Simulation summary

Formula, Space group, System, Theory, Remark, Result
beta-Ga2O3, -, "O self-interstitial (O_i), charge +1, spin 1/2, about C1 symmetry, nucleus: Ga with 4 O at 1.83 to 1.88 Å, 2.84 Å from the atom with the most spin", hybrid DFT (HSE06), -, CQ(⁶⁹Ga) 19.2 MHz; asymmetry parameter η 0.21; integrated spin magnetization in the atom's Voronoi volume -0.001 electrons; spin-up minus spin-down p occupation in the atom's PAW sphere -0.001 electrons
gas-phase EI fragmentation MoF2Cl4 + e⁻ → [MoFCl4]⁺ + F + 2e⁻, -, -, B2GP-PLYP-D3(BJ)//ωB97X-D3(BJ), not checked against measurements, thermochemical reaction threshold ΔE(0 K) 12.08 eV
amorphous Al2O3 with 7.2 OH per nm², -, "C atom (bonded to H and 2 C; C-C 1.38 to 1.43 Å; one of 4 alike) of intact adsorbed MgCp2, coverage 0.90 per nm²", PBEsol ΔSCF on r²SCAN+rVV10 geometries, "its lab check passed, but had no case like this; one small patch, and a learned potential made the glass; the surface is metastable, as it has a lower form; partly dissociated, with a bond stretched by over 18%; a bond of the surface opens", "C 1s BE (vs. E_vac of the adsorbate-free surface, one-point calibration to experiment) 288.42 eV"
Kr + Cd system (two neutral atoms in free space), -, "most stable electronic state found, E = 0 for the dissociated atoms", scalar-relativistic ωB97M-V, not checked against measurements, interaction potential at an internuclear distance of 1.3 Å 59.24 eV; interaction potential at an internuclear distance of 1.4 Å 40.70 eV; interaction potential at an internuclear distance of 1.5 Å 28.25 eV; interaction potential at an internuclear distance of 1.6 Å 19.77 eV; interaction potential at an internuclear distance of 1.8 Å 9.941 eV; interaction potential at an internuclear distance of 2 Å 5.195 eV
"(C_S–V_S) pair, both in one S plane, in free-standing trigonal-prismatic (2H) monolayer WS2", -, -, rev-vdW-DF2, such values missed their lab check, trap level Et − Ev (0/-) 1.11 eV; trap depth Ec − Et (0/-) 0.75 eV; ε(0/-1) − E_vac -4.82 eV; trap level Et − Ev (-/2-) 2.17 eV; trap depth Ec − Et (-/2-) -0.31 eV; ε(-1/-2) − E_vac -3.76 eV
Cu substituting for Al at the metastable form of the coincidence interface of RuAl(110) with O-terminated α-quartz SiO2(0001), -, "one solute atom per 1.26 nm², matched at 10:6 surface cells, rotated by 0°, SiO2 strained by 1.1% and -1%", DFT (r2SCAN), "not checked against measurements; an idealized interface, with no sites tried inside the SiO2; the partner has distorted; the clean interface may be only metastable; may not be fully relaxed; the host has moments that may be an artifact; the interface was relaxed in a higher electronic state", min E_seg vs. substitutional solute in bulk RuAl (E_seg < 0: segregation favored) -0.76 eV
CHNCC(a) → CCNC(a) + H(a) on CoAl(110)-Al/Co, -, -, rev-vdW-DF2, not checked against measurements, reaction energy at infinite separation of the adsorbed species -0.19 eV
Li + Sr system (two neutral atoms in free space), -, for the lowest-energy unrestricted determinant found, scalar-relativistic CCSD(T), unlike r2SCAN's, Nα − Nβ at R = 0.7 Å 1; Nα − Nβ at R = 0.8 Å 1; Nα − Nβ at R = 0.9 Å 1; Nα − Nβ at R = 1 Å 1; Nα − Nβ at R = 1.1 Å 1; Nα − Nβ at R = 1.2 Å 1
alpha-quartz SiO2, -, "B-B pair (BSi–BSi), charge -1, spin 1/2, about C1 symmetry, nucleus: Si with 4 O at 1.60 to 1.63 Å, 3.81 Å from the atom with the most spin", r²SCAN on HSE06 geometries, the isotropic part lacks core polarization, ²⁹Si isotropic hf coupling (Axx + Ayy + Azz)/3 -1.16 MHz; ²⁹Si dipolar hyperfine coupling T (A∥ = a_iso + 2T) -0.61 MHz
gaseous AlH2(OiPr), -, name: dihydrido(isopropoxo)aluminium, B2GP-PLYP-D3(BJ)//ωB97X-D3(BJ), not checked against measurements, first vertical ionization energy 10.44 eV; adiabatic ionisation energy 9.53 eV; EA_ad 0.06 eV; VDE (anion) 0.89 eV
Mo(PF3)6 on O-precovered Mo(110) (6.8 O/nm²), -, lateral cell area: 1.75 nm², rev-vdW-DF2, -, net Bader charge of the adsorbate -0.07 e; change in surface work function after adsorption -0.15 eV; highest-frequency harmonic mode of the adsorbate 911 cm⁻¹
CCN* → CN* + C* on Al-terminated γ-TiAl(110), -, -, rev-vdW-DF2, not checked against measurements, reaction energy at infinite separation of the adsorbed species 0.19 eV
the aqueous cleavage of the Ge-H bond of Ge(GeH3)2F-H (a cluster model of germanium) by water, -, "3 further explicit waters, in pure water, associative path", r²SCAN-D4/SMD//B3LYP-D4, "this method missed its lab check; no saddle was found, so a constrained structure stands in for it", "ΔG‡(TS1) vs. separated reactants (Ge–O formation, 25 °C) 25.1 kJ mol⁻¹"
H + Ne system (two neutral atoms in free space), -, "most stable electronic state found, E = 0 for the dissociated atoms", scalar-relativistic Hartree-Fock, not checked against measurements, interaction potential at an internuclear distance of 1.2 Å 2.310 eV; interaction potential at an internuclear distance of 1.3 Å 1.745 eV; interaction potential at an internuclear distance of 1.4 Å 1.307 eV; interaction potential at an internuclear distance of 1.5 Å 0.972 eV; interaction potential at an internuclear distance of 1.6 Å 0.719 eV; interaction potential at an internuclear distance of 1.8 Å 0.388 eV
ZnCl2(100) (δ polymorph), -, "reaction Zn* + TMEDA(g) → Zn(TMEDA)* (TMEDA = tetramethylethylenediamine) at a top Zn atom (originally bonded to 4 Cl), A = 1.82 nm² per surface cell", RPBE//r²SCAN+rVV10, not checked against measurements, reaction energy for uptake of the ligand 0.40 eV
alpha-SnO, P4/nmm, Br on O's site, hybrid DFT (HSE06), -, Br–Sn nearest-neighbour bond length for charge +1 2.70 Å; off-centre displacement of the Br atom at charge +1 0.24 Å
monoclinic HfO2, -, "Sn-F pair (Sn_Hf–F_i), charge -1, atom: Sn with 7 O at 2.01 to 2.43 Å, part of the defect", HSE06 ΔSCF on r²SCAN geometries, "such values missed their lab check, which had only other elements", Sn 3d core-level binding energy shift relative to substitutional Sn on the Hf site in charge state 0 -0.30 eV
the gas-phase reaction H2 → 2 H, -, -, r²SCAN+rVV10//PBE0-D3(BJ), not checked against measurements, enthalpy of reaction at 298 K 427.9 kJ mol⁻¹
AlHF* → AlF* + H* on the Al-terminated RuAl(100) surface, -, -, rev-vdW-DF2, this method missed its lab check, activation barrier relative to the adsorbed reactant 0.78 eV
gaseous ZnCpEt, -, name: (cyclopentadienyl)(ethyl)zinc, binary-encounter-Bethe (BEB) theory on Hartree-Fock orbitals with an ωB97M-V threshold, not checked against measurements, peak electron-impact total ionization cross section (TICS) 18.9 Å²; electron ionization (EI) cross-section peak energy 76 eV
"hydroxylated wurtzite ZnO(0001), with 5.6 bridging OH per nm²", -, "reaction O-H* + ZnEt2 → O-ZnEt* + C2H6 (first ligand exchange), 1.08 nm² cell", HSE06-D3(BJ)//r²SCAN+rVV10, not checked against measurements; other bonds change too; the polar slab has an unscreened field, ΔE_rxn from the separated reactants to the separated products -1.48 eV; energy needed to release the adsorbed product into the gas phase 0.41 eV
amorphous InGaZnO4 of low density (4.75 g/cm³), -, "O atom (neighbours Ga at 1.86 Å (which has 3 O), Zn at 1.95 Å (4 O), In at 2.16 Å (5 O); 2.8 Å from the defect) at an O vacancy holding two H (charge 0; as two H on metals; the missing O was bonded to 2 In, 1 Ga and 1 Zn; nearest metals Zn at 2.0 Å, Ga at 2.4 Å, In at 2.5 Å, In at 2.5 Å and Ga at 3.3 Å)", HSE06 ΔSCF on r²SCAN geometries, not checked against measurements; a learned potential made the glass, ΔEB(O 1s) with respect to the pristine-film O average 0.02 eV
Be + Te system (two neutral atoms in free space), -, for the lowest-energy unrestricted determinant found, scalar-relativistic r²SCAN, -, mean-square total spin ⟨S²⟩ at a distance of 0.4 Å 0.00; mean-square total spin ⟨S²⟩ at a distance of 0.45 Å 0.00; mean-square total spin ⟨S²⟩ at a distance of 0.5 Å 0.00; mean-square total spin ⟨S²⟩ at a distance of 0.6 Å 0.00; mean-square total spin ⟨S²⟩ at a distance of 0.7 Å 0.00; mean-square total spin ⟨S²⟩ at a distance of 0.8 Å 0.00
Na + Lu system (two neutral atoms in free space), -, "lowest-energy state found, classical scattering from the repulsive branch, as a function of c.m. collision energy", scalar-relativistic CCSD(T), not checked against measurements, transport cross-section σtr at E = 100 eV 3.57 Å²; transport cross-section σtr at E = 300 eV 2.04 Å²; transport cross-section σtr at E = 1000 eV 1.06 Å²; transport cross-section σtr at E = 3000 eV 0.530 Å²